Calculated properties

Formula	Symmetry	Functional	Result
CaMgN	C2/m	DFT-r2SCAN	crystallographic density D_x 2.24 g/cm^3; E_hull (compound itself excluded from the hull) 63 meV atom⁻¹; cohesion energy 3.65 eV atom⁻¹; total DOS at the Fermi energy 0.26 per eV per atom
Rb2AlOHF5	P2	r²SCAN+rVV10	crystallographic density D_x 3.54 g/cm^3; E_hull (compound itself excluded from the hull) 60 meV atom⁻¹; cohesion energy 4.45 eV atom⁻¹